r2SCAN meta-GGA gives an N dangling bond (backed by three Ga) with added H near the interface of SiO2 on the polar faces of Al0.25Ga0.75N (depth 1.1 Å in the Al₀.₂₅Ga₀.₇₅N, N-polar (000-1) face against SiO₂, interface 2) (remark: one site in one model; a lower structure may be missing; not checked against measurements) a binding energy (positive if bound) relative to interstitial H 4.8 Å into the Al0.25Ga0.75N (Fermi level at the VBM of Al0.25Ga0.75N) of 2.10 eV, a binding energy (positive if bound) relative to interstitial H 4.8 Å into the Al0.25Ga0.75N (Fermi level at mid-gap of Al0.25Ga0.75N) of 3.52 eV and a binding energy (positive if bound) relative to interstitial H 4.8 Å into the Al0.25Ga0.75N (Fermi level at the CBM of Al0.25Ga0.75N) of 2.42 eV.